When B2NSb in P3m1, #156 is calculated with GGA-PBEsol, the V/N is 11.7 Å3/atom.

When AgLa4LiO8 in Cmmm, #65 is calculated with SevenNet-0+D3(BJ) (machine-learned potential), the V/N is 13.8 Å3/atom.

When VTiBa2S6 in P-3m1, #164 is calculated with GGA-PBEsol, the V/N is 21.5 Å3/atom.

We ran rev-vdW-DF2 on MoW2Si6 in C222, #21 and found that its V/N is 13.5 Å3/atom.